Calculated properties

PtPdGeSi in Pm, No. 6, Fe-for-Pt substitution (site 2 of 2), sublattice concentration 1/8; DFT (PBEsol); unit-cell parameter a: 5.642 Å; b: 3.530 Å; cell parameter along the c axis: 6.074 Å; average distance from the dopant site to its 10 nearest neighbors: 2.605 Å; change in cell volume per atom: -1.620 %
CuO in P42/mmc; DFT (PBEsol); unit-cell parameter a: 2.897 Å; cell parameter along the c axis: 5.103 Å
Zr₄CN₃ in P2/m, No. 10; DFT (r2SCAN); unit-cell parameter a: 5.524 Å; b: 3.213 Å; cell parameter along the c axis: 5.556 Å
Si2CGe in Pmn21; DFT (PBE); unit-cell parameter a: 3.541 Å; b: 7.170 Å; cell parameter along the c axis: 4.993 Å; mass per unit volume: 3.688 g cm⁻³; average nearest-neighbor distance: 2.032 Å; min. internuclear distance: 1.902 Å
zirconium titanium oxide (ZrTiO₄) in P2₁/m, No. 11; DFT (r2SCAN); unit-cell parameter a: 6.208 Å; b: 3.861 Å; cell parameter along the c axis: 9.402 Å; mass per unit volume: 2.994 g cm⁻³; average nearest-neighbor distance: 1.891 Å; conventional unit-cell parameter β: 91.91 deg; vs measured: ZrTiO4 (orthorhombic, Pbcn): density 5.06 g/cm³
Ba2H6CoO6 in P21/c, Cr substituting for Co, 1 in 4; DFT (PBE); unit-cell parameter a: 6.052 Å; b: 6.556 Å; cell parameter along the c axis: 10.26 Å; average distance from the dopant site to its 4 nearest neighbors: 2.027 Å; change in cell volume per atom: 1.585 %
AgNaBr2 in R-3m, Se substituting for Br, 1 in 14; DFT (PBEsol); unit-cell parameter a: 4.129 Å; cell parameter along the c axis: 19.71 Å; average distance from the dopant site to its 6 nearest neighbors: 2.798 Å; change in cell volume per atom: -0.498 %
KAu₄Sn₂ intermetallic in I4/mcm, No. 140; DFT (PBE); unit-cell parameter a: 9.071 Å; cell parameter along the c axis: 8.375 Å; mass per unit volume: 10.26 g cm⁻³; average nearest-neighbor distance: 2.890 Å; mean separation ⟨d⟩ between tin and its 8 closest neighbors: 2.949 Å
Al₂TeSe, atomically thin sheet; DFT (PBEsol); unit-cell parameter a: 3.896 Å; z_max − z_min of the atomic positions: 5.026 Å
MoH in P42/mmc, F substituting for H, 25% F; DFT (PBEsol); unit-cell parameter a: 2.982 Å; cell parameter along the c axis: 4.655 Å; average distance from the dopant site to its 4 nearest neighbors: 2.138 Å; change in cell volume per atom: 11.94 %
cadmium oxide (CdO) in F4̄3m, No. 216; DFT-LDA; unit-cell parameter a: 5.015 Å; mass per unit volume: 6.764 g cm⁻³; average nearest-neighbor distance: 2.171 Å; min. internuclear distance: 2.171 Å; vs measured: CdO (cubic, Fm-3m): density 8150 kg/m³ (298 K)
galaxite (MnAl₂O₄), Ag-for-Mn substitution, sublattice concentration 1/8; DFT (r2SCAN); unit-cell parameter a: 8.207 Å; average distance from the dopant site to its 4 nearest neighbors: 2.145 Å; change in cell volume per atom: 0.669 %
lanthanum scandium tantalum oxide (LaScTa₂O₈) in Cm, No. 8; DFT (PBE); unit-cell parameter a: 15.26 Å; b: 3.925 Å; cell parameter along the c axis: 5.585 Å
LiNbO3-type ZnSnO₃, Au-for-Zn substitution, sublattice concentration 1/8; DFT (PBEsol); unit-cell parameter a: 5.324 Å; cell parameter along the c axis: 14.07 Å; average distance from the dopant site to its 3 nearest neighbors: 2.182 Å; change in cell volume per atom: 1.745 %
barium yttrium indium telluride (Ba₂YInTe₅) in P2₁, No. 4; DFT (r2SCAN); unit-cell parameter a: 4.570 Å; b: 14.31 Å; cell parameter along the c axis: 10.49 Å
β-TaNO in P21/c, S substituting for N, 12.5% S; DFT (r2SCAN); unit-cell parameter a: 5.062 Å; b: 5.112 Å; cell parameter along the c axis: 5.324 Å; average distance from the dopant site to its 4 nearest neighbors: 2.350 Å; change in cell volume per atom: 5.014 %